Computed values

Within r2SCAN+rVV10, XeBr$_2$ (xenon dibromide) (I4/mmm) is found to have a ρ of 3.59 g/cc, a formation energy with respect to competing phases of 88 meV per atom and an E$_{coh}$ of 0.96 eV atom⁻¹.